* diamond cubic Si, point defect Cr$_\text{Si}$, charge 0, spin 1, about Td symmetry, nucleus: Si with 3 Si at 2.35 Å and 1 Cr at 2.44 Å, 2.44 Å from the atom with the most spin, mean of 4 alike: HSE06 (remark: may be spin-contaminated) net spin on the atom (in its Voronoi cell) -0.210 electrons, net s spin on the atom (in its PAW sphere) -0.021 electrons, net p spin on the atom (in its PAW sphere) -0.100 electrons, net d spin on the atom (in its PAW sphere) 0.006 electrons
* Si–Cl bond cleavage in Si(OH)$_{3}$-Cl by H2O in aqueous solution, pure water, 3 explicit water molecules added, via the associative pathway: ωB97M-V/SMD//B3LYP-D4 (remark: this method missed its lab check) electronic energy of the reactant complex relative to the separated reactants -42.8 kJ/mol, electronic energy of the first transition state relative to the separated reactants (Si-O forms) -17.4 kJ/mol, electronic energy of the intermediate relative to the separated reactants (adduct) -40.2 kJ/mol, electronic energy of the second transition state relative to the separated reactants (Si-Cl breaks) -36.5 kJ/mol, electronic energy of the product complex relative to the separated reactants -78.2 kJ/mol
* the gas-phase dissociation AsH(NMe2) → As(NMe2) + H: PBE0-D3(BJ)//ωB97X-D3(BJ) (remark: not checked against measurements; a ground state's spin is unsure) bond dissociation energy at 0 K 2.85 eV
* decomposition of surface-bound CHOH to surface-bound HCO and hydrogen adatom on Ni(111): harmonic transition-state theory on r2SCAN+rVV10//rev-vdW-DF2 (remark: the same calculation in rev-vdW-DF2 missed its lab check on barriers) log10 of the forward rate constant in s⁻¹ (200 °C) 6.1, log10 of the forward rate constant in s⁻¹ (300 °C) 7.4, log10 of the forward rate constant in s⁻¹ (400 °C) 8.3, log10 of the backward rate constant in s⁻¹ (300 °C, per site at unit coverages) 2.2
* bare α-Al2O3(1-102), surface Al atom (bonded to 6 O; 1.7 Å below the surface's top heavy atom; one of 10 alike): r2SCAN+rVV10 shortest bond length Al-O 1.87 Å, longest bond length Al-O 2.02 Å
* W(110) (clean surface), reaction Mo(NtBu)2(NMe2)2 → Mo(NtBu)2(NMe2)* + NMe2* (Mo(NtBu)2(NMe2)2 = bis(tert-butylimido)bis(dimethylamido)molybdenum) at a full inhibitor layer of butanethiol (bound by BuSH → C4H9* + S* + ½ H2; 2.7 per nm²), at a gas pressure of 10 Pa, in a 1.48 nm² simulation cell: transition-state theory on rev-vdW-DF2//r2SCAN+rVV10 (remark: not checked against measurements; an unconfirmed saddle; the inhibitors move aside, over an unknown barrier; with estimated vibrations) Arrhenius activation energy of the reaction from the adsorbed state (250 °C) 1.62 eV, log10 of the rate constant of the reaction from the adsorbed state in s⁻¹ (250 °C) -6.3, log10 of the reverse rate constant in s⁻¹ (250 °C) 5.4, log10 of the forward rate per site in s⁻¹, ignoring the reverse reaction (250 °C) -15.9
* melt-quenched amorphous InGaZnO$_{4}$ (quench rate 270 K/ps), In atom (bonded to 5 O; 3.92 Å from the defect) at an O vacancy (charge 0; the missing O was bonded to 2 In and 1 Zn; nearest metals Zn at 1.7 Å, In at 1.9 Å, In at 2.4 Å, Zn at 2.9 Å and Zn at 3.1 Å): HSE06 on r2SCAN geometries (remark: such values missed their lab check, which had only other elements; a learned potential made the glass) quadrupole coupling C_Q of ¹¹⁵In -213 MHz
* α-quartz SiO2 [P3221], vacancy of Si, charge 0, atom: O with 2 O at 1.45 to 1.46 Å, part of the defect: HSE06 ΔSCF on r2SCAN geometries (remark: such values missed their lab check) core-level O 1s binding-energy shift (relative to the perfect crystal) 3.14 eV